Relaxed structures from a DFT study of S at the Σ7 (0001) twist grain boundary in hcp Ru

They can include metastable forms and reference structures, such as a clean host or a free molecule. Learned potentials proposed many of the starting structures, and made any amorphous part.

A periodic cell (Ru251S), relaxed in r2SCAN with the first 42 atoms held:
252
Lattice="12.3917 0 0 -6.1959 10.7316 0 0 0 25.8435" pbc="T T T"
Ru 8.261 0 1.094
Ru 2.065 3.577 1.094
Ru -4.131 7.154 1.094
Ru 5.596 0.525 1.155
Ru 2.943 1.006 1.155
Ru 0.365 1.547 1.186
Ru 10.049 2.046 1.155
Ru 7.354 2.487 1.186
Ru 4.674 3.119 1.186
Ru -0.6 4.102 1.155
Ru 9.139 4.584 1.155
Ru 6.561 5.124 1.186
Ru 3.853 5.623 1.155
Ru 1.158 6.065 1.186
Ru -1.523 6.697 1.186
Ru 5.596 7.679 1.155
Ru 2.943 8.161 1.155
Ru 0.365 8.702 1.186
Ru -2.343 9.2 1.155
Ru -5.039 9.642 1.186
Ru 4.674 10.274 1.186
Ru 4.131 0 24.749
Ru 6.796 0.525 24.688
Ru 9.449 1.006 24.688
Ru -0.365 1.547 24.658
Ru 2.343 2.046 24.688
Ru 5.038 2.487 24.658
Ru 7.718 3.119 24.658
Ru -2.065 3.577 24.749
Ru 0.6 4.102 24.688
Ru 3.253 4.584 24.688
Ru 5.831 5.124 24.658
Ru 8.539 5.623 24.688
Ru -1.158 6.065 24.658
Ru 1.522 6.697 24.658
Ru 4.131 7.154 24.749
Ru 6.796 7.679 24.688
Ru -2.943 8.161 24.688
Ru -0.365 8.702 24.658
Ru 2.343 9.2 24.688
Ru 5.038 9.642 24.658
Ru -4.674 10.274 24.658
Ru 1.486 0.493 3.253
Ru 11.22 1.039 3.255
Ru 8.563 1.527 3.256
Ru 5.883 2.043 3.255
Ru 3.236 2.551 3.253
Ru 0.591 3.077 3.253
Ru -2.067 3.578 3.297
Ru 7.683 4.072 3.255
Ru 5.027 4.618 3.253
Ru 2.369 5.104 3.253
Ru -0.317 5.622 3.253
Ru -2.959 6.13 3.257
Ru 6.789 6.652 3.257
Ru 4.132 7.156 3.297
Ru 1.486 7.651 3.254
Ru -1.172 8.195 3.256
Ru -3.829 8.681 3.257
Ru 5.881 9.197 3.255
Ru 3.237 9.707 3.256
Ru 0.592 10.23 3.256
Ru -2.064 10.73 3.297
Ru 8.263 0 5.367
Ru 5.608 0.507 5.38
Ru 2.95 1.017 5.375
Ru 0.306 1.527 5.382
Ru 10.03 2.046 5.379
Ru 7.376 2.549 5.391
Ru 4.723 3.076 5.382
Ru 2.067 3.577 5.37
Ru -0.592 4.091 5.374
Ru 9.151 4.599 5.381
Ru 6.499 5.11 5.392
Ru 3.843 5.622 5.374
Ru 1.173 6.127 5.381
Ru -1.477 6.648 5.392
Ru -4.129 7.154 5.365
Ru 5.607 7.663 5.381
Ru 2.956 8.178 5.379
Ru 0.303 8.688 5.392
Ru -2.36 9.2 5.381
Ru -5.017 9.703 5.392
Ru 4.718 10.225 5.392
Ru 1.475 0.497 7.542
Ru 11.213 1.031 7.527
Ru 8.561 1.534 7.544
Ru 5.895 2.04 7.527
Ru 3.276 2.527 7.52
Ru 0.554 3.054 7.52
Ru 7.676 4.083 7.53
Ru 5.03 4.605 7.542
Ru 2.372 5.149 7.519
Ru -0.305 5.629 7.542
Ru -2.953 6.131 7.54
Ru 6.789 6.646 7.54
Ru 1.486 7.661 7.526
Ru -1.176 8.181 7.53
Ru -3.831 8.684 7.54
Ru 5.897 9.197 7.53
Ru 3.247 9.707 7.544
Ru 0.589 10.222 7.544
Ru 4.133 0.001 7.556
Ru -2.063 3.575 7.557
Ru 4.131 7.154 7.556
S 2.071 3.579 9.207
Ru -4.128 7.153 9.625
Ru 2.068 10.73 9.622
Ru 5.609 0.497 9.67
Ru 2.958 0.997 9.686
Ru 0.306 1.513 9.686
Ru 10.023 2.05 9.669
Ru 7.345 2.539 9.67
Ru 4.736 3.081 9.685
Ru -0.611 4.095 9.687
Ru 9.183 4.598 9.669
Ru 6.526 5.114 9.671
Ru 3.858 5.637 9.686
Ru 1.164 6.134 9.685
Ru -1.492 6.667 9.672
Ru 5.592 7.636 9.668
Ru 2.966 8.182 9.669
Ru 0.328 8.664 9.669
Ru -2.373 9.226 9.668
Ru -5.024 9.678 9.671
Ru 4.728 10.257 9.67
Ru 1.523 0.448 11.749
Ru 11.228 1.091 11.747
Ru 5.837 2.021 11.747
Ru 7.727 4.035 11.737
Ru 5.049 4.666 11.749
Ru -0.366 5.613 11.749
Ru 1.532 7.618 11.745
Ru -1.158 8.247 11.737
Ru 5.833 9.179 11.737
Ru 8.529 1.53 11.764
Ru 3.225 2.575 11.804
Ru 0.622 3.074 11.803
Ru 10.318 3.575 11.84
Ru 2.357 5.079 11.803
Ru -2.94 6.153 11.774
Ru 6.803 6.625 11.774
Ru 4.139 7.162 11.84
Ru -3.855 8.681 11.774
Ru 3.262 9.736 11.764
Ru 0.609 10.194 11.764
Ru -2.057 10.721 11.839
Ru 3.857 1.542 14.045
Ru -0.591 3.038 14.044
Ru 2.065 3.576 14.028
Ru 2.929 6.144 14.044
Ru 8.26 7.152 14.018
Ru 2.065 10.73 14.018
Ru 10.869 0.451 14.114
Ru 1.164 1.084 14.116
Ru 6.564 2.029 14.114
Ru 9.135 2.566 14.081
Ru 4.672 4.041 14.117
Ru 7.352 4.662 14.109
Ru -2.348 5.106 14.085
Ru 0.358 5.6 14.117
Ru 5.599 6.63 14.085
Ru -1.522 7.609 14.109
Ru 1.153 8.243 14.113
Ru 3.854 8.689 14.081
Ru 6.56 9.183 14.109
Ru -3.25 9.719 14.084
Ru -0.595 10.201 14.081
Ru 6.787 0.499 16.18
Ru 9.433 1.025 16.18
Ru -0.315 1.534 16.176
Ru 2.375 2.05 16.182
Ru 5.024 2.535 16.176
Ru 7.682 3.081 16.18
Ru 10.325 3.573 16.218
Ru 0.59 4.07 16.183
Ru 3.233 4.606 16.182
Ru 5.88 5.112 16.178
Ru 8.564 5.626 16.182
Ru -1.172 6.111 16.178
Ru 1.488 6.657 16.176
Ru 4.13 7.156 16.218
Ru 6.788 7.654 16.183
Ru -2.959 8.178 16.182
Ru -0.315 8.686 16.18
Ru 2.369 9.202 16.179
Ru 5.025 9.69 16.18
Ru -4.707 10.235 16.178
Ru -2.061 10.729 16.218
Ru 10.914 0.504 18.315
Ru 1.177 1.025 18.317
Ru 3.835 1.528 18.302
Ru 6.496 2.043 18.315
Ru 9.149 2.552 18.304
Ru -0.593 3.065 18.302
Ru 2.065 3.575 18.288
Ru 4.717 4.082 18.317
Ru 7.372 4.603 18.315
Ru -2.362 5.105 18.306
Ru 0.3 5.619 18.317
Ru 2.952 6.131 18.302
Ru 5.603 6.644 18.307
Ru -4.131 7.153 18.289
Ru -1.479 7.657 18.315
Ru 1.177 8.179 18.314
Ru 3.833 8.683 18.305
Ru 6.498 9.196 18.315
Ru -3.243 9.708 18.306
Ru -0.592 10.221 18.305
Ru 2.065 10.73 18.286
Ru 4.131 -0.001 20.481
Ru 6.787 0.508 20.462
Ru 9.439 1.022 20.463
Ru -0.301 1.532 20.453
Ru 2.363 2.045 20.463
Ru 5.019 2.549 20.453
Ru 7.675 3.071 20.453
Ru 10.326 3.575 20.481
Ru 0.591 4.084 20.463
Ru 3.242 4.6 20.464
Ru 5.895 5.109 20.451
Ru 8.558 5.622 20.464
Ru -1.177 6.125 20.452
Ru 1.479 6.648 20.453
Ru 4.13 7.153 20.481
Ru 6.787 7.663 20.464
Ru -2.952 8.176 20.465
Ru -0.301 8.686 20.453
Ru 2.362 9.199 20.462
Ru 5.019 9.703 20.453
Ru -4.717 10.225 20.452
Ru 2.065 3.576 22.547
Ru -4.131 7.153 22.546
Ru 2.065 10.73 22.546
Ru 10.906 0.494 22.589
Ru 1.17 1.038 22.59
Ru 3.826 1.526 22.587
Ru 6.51 2.042 22.589
Ru 9.154 2.55 22.588
Ru -0.592 3.076 22.587
Ru 4.709 4.071 22.59
Ru 7.366 4.615 22.59
Ru -2.369 5.103 22.589
Ru 0.314 5.619 22.59
Ru 2.959 6.127 22.588
Ru 5.604 6.652 22.588
Ru -1.486 7.648 22.589
Ru 1.17 8.193 22.589
Ru 3.827 8.681 22.588
Ru 6.51 9.197 22.589
Ru -3.237 9.705 22.589
Ru -0.592 10.229 22.588

A periodic cell (Ru251S), relaxed in r2SCAN with the first 42 atoms held:
252
Lattice="12.3917 0 0 -6.1959 10.7316 0 0 0 25.8435" pbc="T T T"
Ru 8.261 0 1.094
Ru 2.065 3.577 1.094
Ru -4.131 7.154 1.094
Ru 5.596 0.525 1.155
Ru 2.943 1.006 1.155
Ru 0.365 1.547 1.186
Ru 10.049 2.046 1.155
Ru 7.354 2.487 1.186
Ru 4.674 3.119 1.186
Ru -0.6 4.102 1.155
Ru 9.139 4.584 1.155
Ru 6.561 5.124 1.186
Ru 3.853 5.623 1.155
Ru 1.158 6.065 1.186
Ru -1.523 6.697 1.186
Ru 5.596 7.679 1.155
Ru 2.943 8.161 1.155
Ru 0.365 8.702 1.186
Ru -2.343 9.2 1.155
Ru -5.039 9.642 1.186
Ru 4.674 10.274 1.186
Ru 4.131 0 24.749
Ru 6.796 0.525 24.688
Ru 9.449 1.006 24.688
Ru -0.365 1.547 24.658
Ru 2.343 2.046 24.688
Ru 5.038 2.487 24.658
Ru 7.718 3.119 24.658
Ru -2.065 3.577 24.749
Ru 0.6 4.102 24.688
Ru 3.253 4.584 24.688
Ru 5.831 5.124 24.658
Ru 8.539 5.623 24.688
Ru -1.158 6.065 24.658
Ru 1.522 6.697 24.658
Ru 4.131 7.154 24.749
Ru 6.796 7.679 24.688
Ru -2.943 8.161 24.688
Ru -0.365 8.702 24.658
Ru 2.343 9.2 24.688
Ru 5.038 9.642 24.658
Ru -4.674 10.274 24.658
Ru 4.131 0.003 3.308
Ru 1.485 0.494 3.252
Ru 11.221 1.041 3.253
Ru 8.565 1.53 3.253
Ru 5.879 2.046 3.254
Ru 3.238 2.551 3.255
Ru 0.591 3.078 3.253
Ru -2.064 3.579 3.297
Ru 7.68 4.075 3.263
Ru 5.024 4.616 3.254
Ru 2.369 5.106 3.264
Ru -0.314 5.622 3.254
Ru -2.96 6.13 3.255
Ru 6.788 6.655 3.252
Ru 4.13 7.155 3.296
Ru 1.486 7.649 3.254
Ru -1.172 8.195 3.254
Ru -3.829 8.682 3.255
Ru 5.881 9.199 3.255
Ru 3.237 9.705 3.254
Ru 0.59 10.23 3.253
Ru 8.264 0.001 5.359
Ru 5.61 0.511 5.379
Ru 2.949 1.027 5.384
Ru 0.303 1.535 5.394
Ru 10.032 2.05 5.377
Ru 7.375 2.548 5.389
Ru 4.72 3.07 5.404
Ru 2.066 3.578 5.364
Ru -0.589 4.088 5.379
Ru 9.15 4.601 5.38
Ru 6.494 5.115 5.396
Ru 3.838 5.625 5.382
Ru 1.179 6.125 5.392
Ru -1.477 6.65 5.388
Ru -4.131 7.155 5.362
Ru 5.603 7.666 5.384
Ru 2.955 8.177 5.379
Ru 0.303 8.688 5.389
Ru -2.361 9.201 5.38
Ru -5.017 9.705 5.39
Ru 4.719 10.229 5.39
Ru 1.473 0.51 7.525
Ru 11.21 1.037 7.53
Ru 8.563 1.528 7.529
Ru 5.887 2.049 7.498
Ru 3.263 2.545 7.501
Ru 0.589 3.072 7.539
Ru 7.671 4.085 7.529
Ru 5.025 4.586 7.498
Ru 2.37 5.109 7.54
Ru -0.303 5.627 7.527
Ru -2.95 6.137 7.534
Ru 6.786 6.653 7.536
Ru 1.475 7.664 7.528
Ru -1.177 8.182 7.524
Ru -3.834 8.684 7.536
Ru 5.897 9.205 7.531
Ru 3.244 9.708 7.538
Ru 0.598 10.22 7.53
Ru 4.131 0.001 7.554
Ru -2.06 3.584 7.556
Ru 4.129 7.158 7.559
Ru 8.26 0.008 9.616
Ru 5.608 0.478 9.643
Ru 7.387 2.551 9.638
Ru 2.069 3.582 9.62
Ru 8.248 7.15 9.62
Ru 2.953 1.002 9.652
Ru 0.31 1.543 9.667
Ru 9.993 2.062 9.665
Ru -0.574 4.085 9.666
Ru 9.164 4.617 9.66
Ru 6.529 5.134 9.669
Ru 3.824 5.651 9.682
Ru 1.164 6.126 9.661
Ru -1.485 6.668 9.668
Ru 5.601 7.67 9.664
Ru 2.963 8.181 9.666
Ru 0.307 8.718 9.668
Ru -2.369 9.2 9.661
Ru -5.014 9.717 9.662
Ru 4.705 10.25 9.664
S 4.498 3.36 10.206
Ru 1.508 0.468 11.734
Ru 11.218 1.107 11.732
Ru 5.812 2.063 11.678
Ru 7.723 4.043 11.721
Ru -0.365 5.619 11.737
Ru 1.512 7.633 11.727
Ru -1.16 8.258 11.742
Ru 5.824 9.21 11.732
Ru 4.125 0.001 11.824
Ru 8.512 1.548 11.769
Ru 0.585 3.067 11.77
Ru 10.313 3.598 11.831
Ru 2.302 5.131 11.78
Ru -2.946 6.164 11.771
Ru 6.805 6.671 11.765
Ru 4.125 7.205 11.842
Ru -3.849 8.706 11.767
Ru 3.25 9.747 11.767
Ru 0.589 10.235 11.769
Ru 3.162 2.547 11.865
Ru 5.074 4.797 11.886
Ru 2.053 3.59 14.047
Ru -4.127 7.152 14.019
Ru 2.065 10.73 14.013
Ru 10.875 0.453 14.105
Ru 1.164 1.082 14.116
Ru 3.877 1.516 14.104
Ru 6.549 2.014 14.084
Ru 9.14 2.564 14.078
Ru -0.611 3.046 14.079
Ru 4.651 4.003 14.143
Ru 7.347 4.66 14.098
Ru -2.344 5.107 14.079
Ru 0.362 5.599 14.117
Ru 2.942 6.147 14.086
Ru 5.592 6.643 14.084
Ru -1.524 7.604 14.109
Ru 1.158 8.23 14.108
Ru 3.849 8.691 14.082
Ru 6.562 9.177 14.109
Ru -3.254 9.723 14.082
Ru -0.605 10.201 14.081
Ru 6.787 0.498 16.178
Ru 9.433 1.021 16.176
Ru -0.315 1.529 16.178
Ru 2.369 2.047 16.19
Ru 5.033 2.526 16.194
Ru 7.676 3.077 16.166
Ru 10.323 3.573 16.222
Ru 0.584 4.074 16.189
Ru 3.232 4.601 16.191
Ru 5.883 5.108 16.179
Ru 8.56 5.622 16.177
Ru -1.173 6.112 16.181
Ru 1.485 6.657 16.182
Ru 4.131 7.153 16.225
Ru 6.789 7.653 16.185
Ru -2.96 8.175 16.18
Ru -0.313 8.683 16.179
Ru 2.366 9.201 16.18
Ru 5.026 9.69 16.179
Ru -4.71 10.232 16.177
Ru -2.064 10.722 16.231
Ru 10.912 0.502 18.314
Ru 1.175 1.024 18.318
Ru 3.834 1.526 18.309
Ru 6.501 2.038 18.318
Ru 9.145 2.551 18.302
Ru -0.595 3.063 18.307
Ru 2.062 3.574 18.293
Ru 4.717 4.08 18.321
Ru 7.373 4.598 18.315
Ru -2.365 5.105 18.304
Ru 0.3 5.618 18.318
Ru 2.952 6.131 18.31
Ru 5.604 6.642 18.307
Ru 8.26 7.149 18.289
Ru -1.479 7.656 18.316
Ru 1.176 8.178 18.318
Ru 3.833 8.683 18.305
Ru 6.497 9.195 18.316
Ru -3.245 9.704 18.308
Ru -0.589 10.217 18.307
Ru 2.065 10.728 18.286
Ru 6.788 0.506 20.465
Ru 9.439 1.021 20.464
Ru -0.302 1.531 20.454
Ru 2.362 2.044 20.467
Ru 5.02 2.547 20.455
Ru 7.676 3.07 20.453
Ru 10.325 3.575 20.48
Ru 0.59 4.084 20.465
Ru 3.243 4.598 20.465
Ru 5.895 5.108 20.454
Ru 8.557 5.62 20.464
Ru -1.178 6.124 20.454
Ru 1.478 6.647 20.455
Ru 4.131 7.152 20.482
Ru 6.787 7.662 20.464
Ru -2.953 8.174 20.465
Ru -0.302 8.685 20.454
Ru 2.362 9.199 20.464
Ru 5.019 9.702 20.454
Ru -4.717 10.224 20.454
Ru -2.065 10.728 20.482
Ru 2.064 3.576 22.547
Ru 8.261 7.152 22.547
Ru 2.065 10.73 22.547
Ru 10.905 0.493 22.589
Ru 1.17 1.038 22.59
Ru 3.827 1.525 22.589
Ru 6.51 2.042 22.59
Ru 9.155 2.55 22.589
Ru -0.593 3.074 22.589
Ru 4.71 4.071 22.59
Ru 7.366 4.614 22.59
Ru -2.369 5.102 22.588
Ru 0.313 5.619 22.59
Ru 2.958 6.127 22.589
Ru 5.604 6.652 22.588
Ru -1.486 7.647 22.59
Ru 1.17 8.192 22.59
Ru 3.827 8.68 22.588
Ru 6.509 9.196 22.59
Ru -3.238 9.704 22.589
Ru -0.592 10.229 22.588

A periodic cell (Ru251S), relaxed in r2SCAN with the first 42 atoms held:
252
Lattice="12.3917 0 0 -6.1959 10.7316 0 0 0 25.8435" pbc="T T T"
Ru 8.261 0 1.094
Ru 2.065 3.577 1.094
Ru -4.131 7.154 1.094
Ru 5.596 0.525 1.155
Ru 2.943 1.006 1.155
Ru 0.365 1.547 1.186
Ru 10.049 2.046 1.155
Ru 7.354 2.487 1.186
Ru 4.674 3.119 1.186
Ru -0.6 4.102 1.155
Ru 9.139 4.584 1.155
Ru 6.561 5.124 1.186
Ru 3.853 5.623 1.155
Ru 1.158 6.065 1.186
Ru -1.523 6.697 1.186
Ru 5.596 7.679 1.155
Ru 2.943 8.161 1.155
Ru 0.365 8.702 1.186
Ru -2.343 9.2 1.155
Ru -5.039 9.642 1.186
Ru 4.674 10.274 1.186
Ru 4.131 0 24.749
Ru 6.796 0.525 24.688
Ru 9.449 1.006 24.688
Ru -0.365 1.547 24.658
Ru 2.343 2.046 24.688
Ru 5.038 2.487 24.658
Ru 7.718 3.119 24.658
Ru -2.065 3.577 24.749
Ru 0.6 4.102 24.688
Ru 3.253 4.584 24.688
Ru 5.831 5.124 24.658
Ru 8.539 5.623 24.688
Ru -1.158 6.065 24.658
Ru 1.522 6.697 24.658
Ru 4.131 7.154 24.749
Ru 6.796 7.679 24.688
Ru -2.943 8.161 24.688
Ru -0.365 8.702 24.658
Ru 2.343 9.2 24.688
Ru 5.038 9.642 24.658
Ru -4.674 10.274 24.658
Ru 4.13 0 3.299
Ru 1.485 0.494 3.253
Ru 11.22 1.038 3.256
Ru 8.564 1.525 3.256
Ru 5.881 2.043 3.253
Ru 3.236 2.551 3.256
Ru 0.592 3.075 3.255
Ru -2.066 3.577 3.301
Ru 7.68 4.071 3.254
Ru 5.024 4.616 3.254
Ru 2.367 5.104 3.255
Ru -0.314 5.62 3.256
Ru -2.961 6.129 3.254
Ru 6.786 6.653 3.254
Ru 4.13 7.154 3.297
Ru 1.486 7.649 3.254
Ru -1.171 8.194 3.253
Ru -3.829 8.682 3.255
Ru 5.88 9.197 3.255
Ru 3.236 9.705 3.256
Ru 0.591 10.23 3.257
Ru 8.261 0 5.366
Ru 5.604 0.507 5.38
Ru 2.953 1.02 5.381
Ru 0.301 1.529 5.393
Ru 10.03 2.042 5.378
Ru 7.373 2.543 5.388
Ru 4.717 3.069 5.392
Ru 2.067 3.574 5.362
Ru -0.589 4.085 5.376
Ru 9.147 4.598 5.376
Ru 6.495 5.11 5.388
Ru 3.835 5.622 5.379
Ru 1.178 6.126 5.39
Ru -1.476 6.65 5.388
Ru -4.132 7.156 5.36
Ru 5.603 7.663 5.379
Ru 2.953 8.174 5.38
Ru 0.302 8.687 5.393
Ru -2.36 9.199 5.379
Ru -5.019 9.704 5.392
Ru 4.718 10.226 5.393
Ru 1.475 0.504 7.532
Ru 11.213 1.033 7.534
Ru 8.56 1.535 7.545
Ru 5.896 2.04 7.53
Ru 3.243 2.554 7.539
Ru 0.593 3.059 7.527
Ru 7.662 4.074 7.508
Ru 5.016 4.605 7.528
Ru 2.363 5.107 7.539
Ru -0.304 5.619 7.522
Ru -2.952 6.144 7.515
Ru 6.783 6.646 7.534
Ru 1.479 7.658 7.529
Ru -1.175 8.178 7.529
Ru -3.836 8.685 7.535
Ru 5.892 9.195 7.53
Ru 3.241 9.704 7.539
Ru 0.59 10.219 7.541
Ru 10.325 3.571 7.553
Ru 4.129 7.151 7.56
Ru -2.066 10.728 7.557
Ru 2.061 3.572 9.618
Ru -0.563 4.075 9.649
Ru 9.115 4.636 9.618
Ru -4.131 7.156 9.614
Ru 2.069 10.728 9.619
Ru 5.602 0.5 9.662
Ru 2.961 1.019 9.661
Ru 0.314 1.524 9.675
Ru 10.023 2.042 9.693
Ru 7.364 2.53 9.67
Ru 4.712 3.077 9.665
Ru 6.514 5.109 9.656
Ru 3.829 5.621 9.671
Ru 1.17 6.107 9.66
Ru -1.48 6.659 9.664
Ru 5.604 7.653 9.669
Ru 2.957 8.169 9.669
Ru 0.315 8.687 9.67
Ru -2.365 9.2 9.662
Ru -5.023 9.689 9.66
Ru 4.703 10.236 9.655
S -2.119 3.873 11.462
Ru 1.532 0.439 11.733
Ru 5.827 2.024 11.737
Ru 5.074 4.656 11.733
Ru 1.506 7.58 11.737
Ru -1.154 8.237 11.738
Ru 5.822 9.215 11.726
Ru 11.259 1.026 11.762
Ru 8.481 1.484 11.792
Ru 3.238 2.569 11.761
Ru 0.677 2.994 11.798
Ru 7.686 4.021 11.754
Ru 2.339 5.096 11.767
Ru -0.351 5.6 11.756
Ru -2.951 6.203 11.788
Ru 6.801 6.624 11.767
Ru 4.129 7.151 11.831
Ru -3.848 8.675 11.762
Ru 3.249 9.715 11.763
Ru 0.613 10.221 11.764
Ru -2.064 10.719 11.825
Ru 2.074 3.584 14.028
Ru 8.257 7.154 14.021
Ru 2.07 10.718 14.031
Ru 10.868 0.475 14.134
Ru 1.155 1.1 14.103
Ru 3.859 1.529 14.076
Ru 6.57 2.029 14.108
Ru 9.153 2.56 14.09
Ru -0.598 3.063 14.086
Ru 4.679 4.037 14.111
Ru 7.363 4.658 14.133
Ru -2.356 5.106 14.121
Ru 0.359 5.607 14.133
Ru 2.942 6.153 14.075
Ru 5.597 6.623 14.076
Ru -1.525 7.603 14.111
Ru 1.157 8.241 14.111
Ru 3.862 8.689 14.077
Ru 6.553 9.189 14.109
Ru -3.254 9.729 14.076
Ru -0.603 10.202 14.076
Ru 4.131 0.001 16.218
Ru 6.788 0.5 16.18
Ru 9.43 1.031 16.188
Ru -0.312 1.545 16.18
Ru 2.371 2.051 16.178
Ru 5.026 2.539 16.178
Ru 7.688 3.08 16.183
Ru -2.063 3.575 16.225
Ru 0.593 4.078 16.186
Ru 3.24 4.605 16.183
Ru 5.881 5.113 16.18
Ru 8.563 5.63 16.189
Ru -1.173 6.114 16.186
Ru 1.49 6.664 16.182
Ru 4.133 7.156 16.219
Ru 6.786 7.659 16.181
Ru -2.959 8.182 16.18
Ru -0.313 8.689 16.179
Ru 2.37 9.203 16.183
Ru 5.027 9.693 16.181
Ru -4.71 10.237 16.177
Ru 10.913 0.507 18.31
Ru 1.179 1.028 18.317
Ru 3.836 1.531 18.305
Ru 6.497 2.043 18.318
Ru 9.15 2.556 18.311
Ru -0.592 3.07 18.311
Ru 2.07 3.577 18.291
Ru 4.718 4.082 18.317
Ru 7.373 4.605 18.312
Ru -2.362 5.107 18.312
Ru 0.303 5.622 18.311
Ru 2.954 6.133 18.305
Ru 5.605 6.646 18.306
Ru -4.132 7.159 18.291
Ru -1.479 7.662 18.319
Ru 1.177 8.182 18.317
Ru 3.835 8.685 18.306
Ru 6.498 9.2 18.317
Ru -3.243 9.712 18.304
Ru -0.593 10.222 18.305
Ru 2.063 10.729 18.292
Ru 4.131 0 20.481
Ru 6.787 0.509 20.464
Ru 9.44 1.023 20.466
Ru -0.3 1.533 20.455
Ru 2.363 2.046 20.464
Ru 5.02 2.55 20.455
Ru 7.674 3.072 20.457
Ru -2.065 3.577 20.481
Ru 0.592 4.088 20.466
Ru 3.243 4.601 20.465
Ru 5.895 5.111 20.453
Ru 8.557 5.624 20.466
Ru -1.176 6.128 20.456
Ru 1.479 6.649 20.453
Ru 4.131 7.155 20.482
Ru 6.787 7.664 20.465
Ru -2.953 8.178 20.465
Ru -0.302 8.688 20.455
Ru 2.363 9.201 20.464
Ru 5.019 9.705 20.453
Ru -4.717 10.228 20.454
Ru 8.261 0 22.548
Ru 2.065 3.577 22.547
Ru -4.131 7.154 22.547
Ru 10.906 0.494 22.59
Ru 1.17 1.039 22.59
Ru 3.827 1.527 22.589
Ru 6.51 2.043 22.59
Ru 9.155 2.551 22.59
Ru -0.592 3.076 22.59
Ru 4.71 4.071 22.59
Ru 7.366 4.616 22.59
Ru -2.369 5.104 22.59
Ru 0.314 5.62 22.59
Ru 2.959 6.128 22.589
Ru 5.604 6.653 22.589
Ru -1.486 7.648 22.59
Ru 1.17 8.194 22.59
Ru 3.826 8.681 22.589
Ru 6.51 9.198 22.59
Ru -3.237 9.706 22.589
Ru -0.592 10.23 22.589
